Calculated properties

## AgPt7 intermetallic (Fm-3m)
PBEsol results
GH: 81.85 GPa
E_Hill: 222.8 GPa
elastic constant C11: 345.6 GPa
elastic constant C12: 228.8 GPa
elastic constant C44: 102.6 GPa

## Ga3Sb2As (Imm2)
PBEsol results
GH: 33.55 GPa
E_Hill: 83.87 GPa
Poisson's ratio (Hill): 0.250
empirical-model Hv: 5.067 GPa
polycrystalline longitudinal elastic wave velocity vl: 4.276 km s⁻¹
polycrystalline shear wave velocity: 2.470 km s⁻¹

## RuNi3Si8 (P4/mmm)
MACE-MPA-0 (machine-learned potential) results
GH: 40.77 GPa
E_Hill: 113.1 GPa
elastic constant C11: 216.7 GPa
elastic constant C12: 126.0 GPa
elastic constant C13: 154.1 GPa
elastic constant C33: 207.2 GPa

## SiGe (Imm2)
PBEsol results
GH: 56.82 GPa
E_Hill: 138.2 GPa
Poisson's ratio (Hill): 0.216
empirical-model Hv: 8.580 GPa
polycrystalline longitudinal elastic wave velocity vl: 6.321 km s⁻¹